r2SCAN predicts that the Mg_In–P_In center in InP (charge 0, C1 symmetry, local vibrational mode: the 8th highest of 12 found about its light atoms, in a phonon gap) (remark: further local modes may be missing) has a fractional contribution to the mode kinetic energy from one P neighbor 2.31 Å from the defect's P of 0.03 and an angular deviation from ⟨100⟩ of the motion of the magnesium atom in the defect of 19 degrees.
harmonic transition-state theory on RPBE//rev-vdW-DF2 predicts that the reaction Ti(N(CH3)2)2Cl2* → Ti(CH3NCH2)(N(CH3)2)Cl2* + H* on Si-terminated C54-TiSi2(111) precovered with 7.3 CH3 per nm² (supercell area of 1.36 nm²) (remark: the surface itself rearranges; the layer rearranges into a lower form than its reference; an adsorbed state may be short-lived; the layer has a lower arrangement that the search missed; counts from the reactant's rearranged layer; may include a further rebuilding of the surface; may be too fast, as any rise to the separated fragments isn't counted; the reactant is unbound in this method, so this means little) has a decadic logarithm of the forward rate coefficient in s⁻¹ at 200 °C of -9.2, a decadic logarithm of the forward rate coefficient in s⁻¹ at 300 °C of -5.5 and a decadic logarithm of the forward rate coefficient in s⁻¹ at 400 °C of -2.8.